Calculated properties

α-quartz silica (No. 154), C-on-Si substitution paired with a S-on-O substitution, charge +1, spin 1/2, about C1 symmetry, nucleus: O with 2 Si at 1.61 Å, 3.15 Å from the atom with the most spin | DD-PBE0 on HSE06 geometries | isotropic ¹⁷O hyperfine constant A_iso: -3.26 MHz | electron–nuclear dipolar coupling constant T for ¹⁷O (A∥ = A_iso + 2T): -1.14 MHz | ¹⁷O quadrupole coupling constant: -5.49 MHz | Voronoi spin population of the atom: 0.008 electrons
beta-gallium oxide (No. 12), Mo-on-Ga substitution, charge +2, spin 1/2, on the Ga site with 6 O at a mean 2.00 Å, about Cs symmetry, nucleus: O with 2 Ga at 1.89 to 2.07 Å and 1 Mo at 1.91 Å, 1.91 Å from the atom with the most spin, mean of 2 alike | PBEsol on HSE06 geometries | isotropic ¹⁷O hyperfine constant A_iso: 2.84 MHz | electron–nuclear dipolar coupling constant T for ¹⁷O (A∥ = A_iso + 2T): -7.69 MHz | ¹⁷O quadrupole coupling constant: -2.03 MHz | Voronoi spin population of the atom: 0.048 electrons
HfZrO4 (Pc), Mn on Hf's site, polar orthorhombic phase, Hf and Zr in alternate (001) planes, charge -2, spin 5/2, about C1 symmetry, nucleus: O with 1 Zr at 2.04 Å, 1 Hf at 2.06 Å and 1 Mn at 2.09 Å, 2.09 Å from the atom with the most spin | r2SCAN on HSE06 geometries (remark: in a test radical the isotropic part was over 25% off the all-electron value) | isotropic ¹⁷O hyperfine constant A_iso: -7.65 MHz | electron–nuclear dipolar coupling constant T for ¹⁷O (A∥ = A_iso + 2T): -0.91 MHz
α-alumina (No. 167), C-on-O substitution paired with a F-on-O substitution, charge 0, spin 1/2, about C1 symmetry, nucleus: O with 4 Al at 1.82 to 1.98 Å, 2.78 Å from the atom with the most spin | DD-PBE0 on HSE06 geometries | isotropic ¹⁷O hyperfine constant A_iso: -25.0 MHz | electron–nuclear dipolar coupling constant T for ¹⁷O (A∥ = A_iso + 2T): -5.11 MHz | ¹⁷O quadrupole coupling constant: 2.22 MHz | Voronoi spin population of the atom: 0.035 electrons
zircon-type hafnium silicate, Y-on-Hf substitution paired with H in an interstitial position, charge +1, spin 1/2, about C1 symmetry, nucleus: O with 1 Si at 1.60 Å, 1 Hf at 2.17 Å and 1 Y at 2.33 Å, 2.55 Å from the atom with the most spin | HSE06 | isotropic ¹⁷O hyperfine constant A_iso: -2.80 MHz | electron–nuclear dipolar coupling constant T for ¹⁷O (A∥ = A_iso + 2T): -8.15 MHz | ¹⁷O quadrupole coupling constant: -3.51 MHz | electric field gradient asymmetry parameter: 0.61 | Voronoi spin population of the atom: 0.045 electrons | PAW-sphere s spin population of the atom: 0.001 electrons
cubic MgO (magnesium oxide) (No. 225), Ti-on-Mg substitution paired with a missing Mg atom, charge +1, spin 1/2, about Cs symmetry, nucleus: O with 5 Mg at 2.01 to 2.07 Å, 3.06 Å from the atom with the most spin, mean of 2 alike | DD-PBE0 on HSE06 geometries (remark: HSE06, which gave the structure, may spread the hole too far) | isotropic ¹⁷O hyperfine constant A_iso: -3.60 MHz | electron–nuclear dipolar coupling constant T for ¹⁷O (A∥ = A_iso + 2T): -4.03 MHz | ¹⁷O quadrupole coupling constant: 1.16 MHz | Voronoi spin population of the atom: 0.021 electrons
m-zirconia, Ir-on-Zr substitution, charge +3, spin 2, about C1 symmetry, nucleus: O with 1 Ir at 1.86 Å and 2 Zr at 2.20 to 2.26 Å, 1.86 Å from the atom with the most spin | HSE06 | isotropic ¹⁷O hyperfine constant A_iso: -6.52 MHz | electron–nuclear dipolar coupling constant T for ¹⁷O (A∥ = A_iso + 2T): 6.59 MHz | ¹⁷O quadrupole coupling constant: -5.08 MHz | electric field gradient asymmetry parameter: 0.13 | Voronoi spin population of the atom: 0.302 electrons | PAW-sphere s spin population of the atom: 0.005 electrons
monoclinic HfO2 (P21/c), Al on Hf's site next to Al on Hf's site, charge -1, spin 1/2, about C1 symmetry, nucleus: O with 1 Al at 1.92 Å and 1 Hf at 2.18 Å, with the most spin | r2SCAN on HSE06 geometries (remark: this charge is never the stable one; in a test radical the isotropic part was over 25% off the all-electron value) | isotropic ¹⁷O hyperfine constant A_iso: -98.4 MHz | electron–nuclear dipolar coupling constant T for ¹⁷O (A∥ = A_iso + 2T): -106 MHz
rutile (titanium dioxide), Mn-on-Ti substitution, charge -1, spin 2, about D2h symmetry, nucleus: O with 2 Ti at 1.89 to 1.98 Å and 1 Mn at 1.95 Å, 1.95 Å from the atom with the most spin, mean of 4 alike | HSE06 | isotropic ¹⁷O hyperfine constant A_iso: -0.67 MHz | electron–nuclear dipolar coupling constant T for ¹⁷O (A∥ = A_iso + 2T): 1.53 MHz | ¹⁷O quadrupole coupling constant: -2.90 MHz | electric field gradient asymmetry parameter: 0.86 | Voronoi spin population of the atom: 0.003 electrons | Np↑ − Np↓ in the atom's PAW sphere: -0.014 electrons
B4 zinc oxide, Pb-on-Zn substitution, charge +1, spin 1/2, about C3v symmetry, nucleus: O with 3 Zn at 2.00 to 2.01 Å and 1 Pb at 2.19 Å, 2.19 Å from the atom with the most spin, mean of 4 alike | DD-PBE0 on HSE06 geometries | isotropic ¹⁷O hyperfine constant A_iso: -85.5 MHz | electron–nuclear dipolar coupling constant T for ¹⁷O (A∥ = A_iso + 2T): -27.5 MHz | ¹⁷O quadrupole coupling constant: -2.03 MHz | Voronoi spin population of the atom: 0.163 electrons
zircon (ZrSiO4), Al-on-Si substitution paired with a F-on-O substitution, charge -1, spin 1/2, about Cs symmetry, nucleus: O with 1 Si at 1.61 Å and 2 Zr at 2.16 to 2.19 Å, 2.16 Å from the atom with the most spin | DD-PBE0 on HSE06 geometries | isotropic ¹⁷O hyperfine constant A_iso: 6.45 MHz | electron–nuclear dipolar coupling constant T for ¹⁷O (A∥ = A_iso + 2T): -2.27 MHz | Voronoi spin population of the atom: 0.045 electrons
rutile GeO2 (P42/mnm), Ir on Ge's site, charge 0, spin 1/2, about D2h symmetry, nucleus: O with 3 Ge at 1.86 to 1.92 Å, 3.47 Å from the atom with the most spin, mean of 4 alike | HSE06 | isotropic ¹⁷O hyperfine constant A_iso: 0.91 MHz | electron–nuclear dipolar coupling constant T for ¹⁷O (A∥ = A_iso + 2T): 0.25 MHz | ¹⁷O quadrupole coupling constant: 7.99 MHz | electric field gradient asymmetry parameter: 0.04 | Voronoi spin population of the atom: 0.001 electrons | Np↑ − Np↓ in the atom's PAW sphere: 0.001 electrons
hexagonal lanthanum oxide, Zn-on-La substitution, charge -2, spin 1/2, about Cs symmetry, nucleus: O with 1 Zn at 2.14 Å and 3 La at 2.40 to 2.43 Å, 2.14 Å from the atom with the most spin, mean of 3 alike | PBEsol on HSE06 geometries (remark: this charge is never the stable one) | isotropic ¹⁷O hyperfine constant A_iso: -55.2 MHz | electron–nuclear dipolar coupling constant T for ¹⁷O (A∥ = A_iso + 2T): -5.85 MHz | ¹⁷O quadrupole coupling constant: -2.63 MHz | Voronoi spin population of the atom: 0.054 electrons
c-indium oxide, Tc-on-In substitution, charge +3, spin 1/2, on the In site with 6 O at a mean 2.19 Å, about C2 symmetry, nucleus: O with 1 Tc at 1.85 Å and 3 In at 2.34 to 2.42 Å, 1.85 Å from the atom with the most spin, mean of 2 alike | DD-PBE0 on HSE06 geometries | isotropic ¹⁷O hyperfine constant A_iso: -5.75 MHz | electron–nuclear dipolar coupling constant T for ¹⁷O (A∥ = A_iso + 2T): -14.8 MHz | ¹⁷O quadrupole coupling constant: 3.58 MHz | Voronoi spin population of the atom: 0.083 electrons